{"compound": "gas-phase ion-pair formation e⁻ + Zn(OH)(acac) → Zn(acac)⁺ + OH⁻ + e⁻", "system": "acac: acetylacetonato", "method": "B2GP-PLYP-D3(BJ)//ωB97X-D3(BJ)", "remark": "not checked against measurements", "thermochemical onset at 0 K [eV]": 9.25}
{"compound": "an isolated pair of neutral S and Br atoms", "system": "lowest electronic state found, relative to the separate atoms", "method": "scalar-relativistic CCSD(T)", "remark": "not checked against measurements", "interatomic potential at 0.4 Å [eV]": 2049.7, "interatomic potential at 0.45 Å [eV]": 1519.8, "interatomic potential at 0.5 Å [eV]": 1128.2, "interatomic potential at 0.6 Å [eV]": 625.4, "interatomic potential at 0.7 Å [eV]": 374.4, "interatomic potential at 0.8 Å [eV]": 240.4}
{"compound": "gas-phase reaction Si(NMe2)3(OH) → Si(NMe2)3 + OH", "method": "a collision-limit estimate on PBE0-D3(BJ)", "remark": "not checked against measurements", "log10 of an upper bound on the high-pressure rate constant in s⁻¹ at 200 °C": -40.1, "log10 of an upper bound on the high-pressure rate constant in s⁻¹ at 300 °C": -29.9, "log10 of an upper bound on the high-pressure rate constant in s⁻¹ at 400 °C": -22.7}
{"compound": "Si2=N• dangling bond near the Si3N4/polar GaN interfaces", "system": "2.7 Å into the amorphous Si3N4 from interface 1, the Ga face, (0001), of GaN against Si3N4, total charge 0, reaction: N-H + H′2 → N-H′ + HH′", "method": "HISS", "remark": "one path at one site in one model; the bonds that change differ from those named; an end point may not be fully relaxed; not checked against measurements", "final-state energy relative to the isolated neutral passivated site and gas-phase H2 [eV]": 0.91}
{"compound": "H3PO4-assisted Si(OH)3-NHSiH3 + H2O reaction (aqueous Si–N cleavage, silicon nitride cluster model)", "system": "3 additional explicit H₂O, etchant at 1 mol L⁻¹, associative reaction path", "method": "ωB97M-V/SMD//B3LYP-D4", "remark": "this method missed its lab check", "Eel(reactant complex) − Eel(separated reactants) [kJ/mol]": -53.4, "electronic energy of the Si–O bond-forming first transition state with respect to the separated reactants [kJ/mol]": -36.1, "first-intermediate (adduct) electronic energy relative to the free reactants [kJ/mol]": -53.3, "ΔE_elec of the H-transfer transition state TS2 vs. separated reactants [kJ/mol]": -47.1, "ΔEel(separated reactants → adduct IM2) [kJ/mol]": -57.8, "third-step (Si–N bond scission) transition-state electronic energy relative to the reactants at infinite separation [kJ/mol]": -39.7}
{"compound": "the reaction CH2C(O)CHC(O)CHO* + O* → CH2C(O)CHC(O)CO* + OH* on Cu(111)", "method": "rev-vdW-DF2", "C-H bond length in the transition state (breaking bond) [Å]": 1.40, "TS H···O distance (bond formation) [Å]": 1.20, "abs(ν_imag) at the TS, rigid slab [1/cm]": 1126, "q_Bader(ads) at the TS [e]": -1.71, "ZPE(TS) − ZPE(reactant state) [eV]": -0.16}
{"compound": "surface-hydroxylated m-HfO2(-111) (2.3 OH_t and 2.3 OH_br per nm²)", "system": "C atom (bonded to 2 O and C) of intact adsorbed tBuCOOH, θ = 0.76 nm⁻²", "method": "r2SCAN ΔSCF on r2SCAN+rVV10 geometries", "remark": "not checked against measurements; at best metastable, as a reacted form is lower", "initial-state part of the C 1s shift (relative to C bonded to 2 O and C in gaseous tBuCOOH) [eV]": 0.87}
{"compound": "conversion of surface-bound AlH3Cl and WCl4 into surface-bound WHCl4 and AlH2Cl on W(110)", "method": "r2SCAN+rVV10//rev-vdW-DF2", "remark": "the same calculation in rev-vdW-DF2 missed its lab check; only an estimate, as no saddle converged", "activation energy relative to the separately adsorbed reactants [eV]": 0.72}
{"compound": "gas-phase reaction LaF2 → LaF + F", "method": "ωB97M(2)//PBE0-D3(BJ)", "remark": "not checked against measurements", "bond dissociation enthalpy (BDE) at 298 K [kJ/mol]": 640.4}
{"compound": "Hf2Si", "space_group": "I4/mcm", "system": "vacancy-mediated Si self-diffusion jump, migration path of 2.59 Å, initial-to-final site vector (0, 0, -0.5) in crystal coordinates", "method": "r²SCAN", "remark": "not checked against measurements", "migration barrier [eV]": 1.68}
{"compound": "gas-phase dissociative electron attachment e⁻ + AlMe2(OH2) → AlMe2⁻ + H2O", "method": "PBE0-D3(BJ)//ωB97X-D3(BJ)", "remark": "not checked against measurements", "thermochemical onset at 0 K [eV]": -0.26}
{"compound": "the Σ9 (7 7 10)/(-1 -1 14)[1-10] asymmetric tilt grain boundary in bcc Mo", "method": "LAK + Landauer transport", "remark": "the same calculation in r2SCAN missed its lab check", "Sharvin-corrected specific resistance [fΩ m²]": 1.25, "electron reflection coefficient R (mean), (7 7 10) side incidence [%]": 58.9, "electron reflection coefficient R (mean), (-1 -1 14) side incidence [%]": 60.1, "Landauer conductance per unit cross-sectional area [×10¹⁵ S/m²]": 0.4764}
{"compound": "amorphous In-Ga-Zn oxide (In:Ga:Zn = 3:2:1)", "system": "O atom (bonded to 2 In, 1 Ga and 1 Zn at 1.87 to 2.22 Å), defect-free, quenched sample 2", "method": "HSE06 on r2SCAN geometries", "remark": "such values missed their lab check; a learned potential made the glass", "nuclear quadrupole coupling constant C_Q of ¹⁷O [MHz]": -1.41}
{"compound": "FSG (SiOF) with 7 at.% F (modeled as Si36F8O68)", "system": "reaction Si-F + HF → Si-F + HF of one molecule with one Si-F bond, at one 1.58 Å bond picked for a low transition state, with the attacked Si bonded to F at 1.58, O at 1.60, O at 1.61 and O at 1.61 Å, and the leaving F to Si at 1.58 Å, the 1st of 2 such", "method": "r2SCAN+rVV10", "remark": "barely checked against measurements; the glass is a bond-switching model; probably about 0.2 eV too low, to judge by coupled cluster on molecules", "transition state energy ETS (referenced to the free gas and pristine glass) [eV]": 0.95, "ETS − E(lowest state of the molecule beside the bond) [eV]": 1.43}
{"compound": "elementary step NH3(ad) → NH2(ad) + H(ad) on acac-modified Rh(111) (ligand density 1.3 nm⁻²)", "system": "1.57 nm² cell, acac: acetylacetonate", "method": "optB88-vdW//rev-vdW-DF2", "remark": "the same calculation in rev-vdW-DF2 missed its lab check on clean surfaces' barriers", "transition-state energy relative to the adsorbed reactant [eV]": 1.47, "reverse Ea relative to isolated adsorbed products [eV]": 1.13}
{"compound": "silicon (100)-(2×1) with a single hydrogen on each dimer atom", "system": "etch step (*Si)2(*SiH)GeF + HF(g) → (*Si)2GeF2 + *SiH2 (HF breaking the Ge-Si dimer bond; Ge in place of the reacting Si atom), 1.18 nm² surface cell", "method": "ωB97M-V//r2SCAN+rVV10 with a CCSD(T) cluster correction", "remark": "not checked against measurements", "reactant adsorption energy before reaction (negative means binding) [eV]": -0.42, "product energy with respect to the separated reactants [eV]": -0.64}
{"compound": "Y3GaC", "space_group": "Pm-3m", "system": "structure optimized with r2SCAN", "method": "r2SCAN+SOC + Boltzmann transport with a constant mean free path", "remark": "the same calculation in r2SCAN missed its lab check; its Fermi surface is small, so slight doping could change this greatly", "apparent carrier conc. n_Hall at 295 K (from magnitude of avg. RH) [×10²² cm⁻³]": 0.0325, "Hall mobility per nanometre of carrier mean free path (T = 295 K) [cm² V⁻¹ s⁻¹]": 6.29}
{"compound": "the gas-phase ion-pair formation e⁻ + Cu(C2H4) → Cu⁻ + C2H4⁺ + e⁻", "method": "ωB97M-V//ωB97X-D3(BJ)", "remark": "not checked against measurements", "thermochemical onset at 0 K [eV]": 9.36}
{"compound": "initially bare TiN(100), after adsorbing 8.4 F per nm²", "system": "reaction 1/2 F2(g) → F(surface), 0.71 nm² cell", "method": "RPBE//r2SCAN+rVV10", "remark": "not checked against measurements", "mean differential reaction energy over the range from zero to this coverage [eV]": -3.83, "average reaction energy from 5.6 per nm² to this coverage [eV]": -3.47}
{"compound": "Ti2N", "space_group": "P4_2/mnm", "system": "Mn diffusion by exchange with a vacancy, substituting for Ti, as a complex with a vacant Ti site", "method": "PBEsol on r2SCAN geometries", "m_Mn, lowest-energy state [Bohr magnetons]": 1.60}
{"compound": "amorphous form of InGaZnO4", "system": "In atom (bonded to 6 O; 3.23 Å from the defect) at interstitial H (charge -1; as H on metal; nearest metals Zn at 1.7 Å, In at 2.1 Å, Zn at 2.9 Å, Ga at 3.0 Å and In at 3.2 Å)", "method": "LAK on r2SCAN geometries", "remark": "such values missed their lab check, which had only other elements; a learned potential made the glass; usually not the lowest form at this charge; includes a lasting rearrangement of the glass; the sign means little, as η is near 1", "¹¹⁵In nuclear quadrupole coupling constant (C_Q) [MHz]": -109}
{"compound": "hexagonal GaN", "system": "Fe at the Ga position (FeGa), charge -1, spin 2, about Cs symmetry, nucleus: Ga with 4 N at 1.91 to 1.96 Å, 3.17 Å from the atom with the most spin, mean of 2 alike", "method": "r2SCAN on HSE06 geometries", "nuclear quadrupole coupling constant (NQCC) of gallium-69 [MHz]": -11.7, "spin-up minus spin-down electron count in the atom's Voronoi cell [electrons]": 0.009}
{"compound": "Hf0.5Zr0.5O2 in the polar orthorhombic (Pca2₁) phase with anion-site N (6.25%) and compensating vacancies on 3.12% of the O sites", "system": "no applied stress, random alloy modelled by one Hf16Zr16O58N4 SQS, single-domain, axis convention: 1 the longest axis, 3 parallel to P on the fluorite-referenced branch", "method": "LDA", "remark": "not checked against measurements; the polar phase is strongly distorted", "e31 [C/m2]": 4.98, "e32 [C/m2]": -0.53, "e15 [C/m2]": 0.17, "e24 [C/m2]": 1.42}
{"compound": "single Co adatom on a free-standing h-BN monolayer containing a divacancy", "method": "rev-vdW-DF2 on r2SCAN+rVV10 geometries", "remark": "the same calculation in r2SCAN+rVV10 missed its lab check", "E_ads at the most favorable site, referenced to the isolated atom, positive for binding [eV]": 7.33, "transition-state energy relative to the isolated atom, for passage through the sheet [eV]": -7.10, "most favourable site energy, adatom on the perfect sheet taken as zero [eV]": -6.78, "transition-state energy for passing through the sheet, relative to an adatom on the pristine sheet [eV]": -6.54}
{"compound": "CoCl2(10-14) surface", "system": "reaction Co* + 2 Cl* + 2 CH4(g) → Co vacancy + Co(CH3)2(g) + 2 HCl(g) at a top Co atom (originally bonded to 5 Cl), 1.49 nm² surface cell", "method": "rev-vdW-DF2//r2SCAN+rVV10", "remark": "r2SCAN+rVV10 missed its lab check on which materials etch", "ΔE_rxn per atom removed (overall reaction) [eV]": 5.97}
{"compound": "In-Ga-Zn oxide (amorphous, 2:1:2 metal atomic ratio)", "system": "O atom (bonded to 2 In, 1 Ga and 1 Zn; 3.01 Å from the defect) at an O vacancy holding two H (charge +2; as one H on metal and a hydroxyl; the missing O was bonded to 3 In and 1 Ga; nearest metals Ga at 1.8 Å, In at 2.3 Å, In at 2.5 Å, In at 2.5 Å and Ga at 3.6 Å)", "method": "LAK on r2SCAN geometries", "remark": "such values missed their lab check; a learned potential made the glass", "nuclear quadrupole coupling constant C_Q of ¹⁷O [MHz]": -3.31}
{"compound": "gas-phase dissociative electron attachment e⁻ + nPr → CH3CH2CH⁻ + H", "system": "parent molecule: propyl radical", "method": "ωB97M-V//ωB97X-D3(BJ)", "remark": "not checked against measurements", "thermochemical onset at 0 K [eV]": 4.07}
{"compound": "amorphous Ga-Zn mixed oxide with a molar Ga-to-Zn ratio of 1:1", "system": "O atom (bonded to 2 Ga and 1 Zn at 1.81 to 2.16 Å), quenched sample no. 1, free of defects", "method": "LAK on r2SCAN geometries", "remark": "such values missed their lab check; a learned potential made the glass", "nuclear quadrupole coupling constant C_Q of ¹⁷O [MHz]": 4.31}
{"compound": "nitrogen substituting for oxygen in amorphous indium zinc oxide with In:Zn = 5:1", "system": "O site originally coordinated by two Zn at 1.97 and 2.01 Å and two In at 2.16 and 2.18 Å", "method": "DD-PBE0", "remark": "a learned potential made the glass; not checked against measurements, and a related check on crystals missed; a single hole may be bound too weakly; one site in one model", "(0/+) defect level below the bottom of the conduction band [eV]": 0.38, "(-/0) defect level below the bottom of the conduction band [eV]": 0.82, "(0/+) defect level above the top of the valence band [eV]": 2.04, "(-/0) defect level above the top of the valence band [eV]": 1.59}
{"compound": "one Re atom on free-standing graphene with a six-atom hole (one ring) whose 6 rim atoms are replaced by O", "method": "rev-vdW-DF2 on r2SCAN+rVV10 geometries", "remark": "the same calculation in r2SCAN+rVV10 missed its lab check; a lower state that displaces an atom of the sheet isn't counted", "most favourable site energy, adatom on the perfect sheet taken as zero [eV]": -2.12}
{"compound": "the aqueous cleavage of the Ge-Si bond of GeH2(SiH3)-SiH3 (a cluster model of SiGe) by HF with HCl", "system": "3 further explicit waters, etchant at 1 mol/L, its parts already together, direct path with no adduct", "method": "r2SCAN-D4/SMD//B3LYP-D4", "remark": "this method missed its lab check; ωB97M-V's barriers for Ge and SiGe are far above those from measured etch rates", "Gibbs energy of activation at 25 °C taken as the largest increase from the reactants or any preceding minimum [kJ/mol]": 163.7, "log10 k (Eyring, per bond, k in s⁻¹, 25 °C, 1 M preassociated etchant)": -15.9}
{"compound": "In-Ga-Zn oxide (amorphous, 2:1:1 metal atomic ratio)", "system": "O atom (bonded to 2 In, 1 Ga and 1 Zn; 3.95 Å from the defect) at an O vacancy holding two H (charge 0; as two H on metals; the missing O was bonded to 4 In; nearest metals In at 1.9 Å, In at 2.4 Å, In at 2.6 Å, In at 3.5 Å and In at 3.6 Å)", "method": "r²SCAN", "remark": "not checked against measurements; a learned potential made the glass; includes a lasting rearrangement of the glass; with the core hole its sign may differ", "initial-state ΔBE(O 1s) vs. the O mean in the defect-free film [eV]": 0.16, "initial-state contribution to the O 1s binding energy shift, referenced to the same atom with no defect present [eV]": -0.35}